## tetragonal ordered Sn0.5Si0.5 (space group #119)
PBEsol results
c-axis resistivity–mean free path product: 7.932 10⁻¹⁶ Ω m²
mixing enthalpy (reference states: Sn and Si, both in space group I41/amd): 195.7 meV atom⁻¹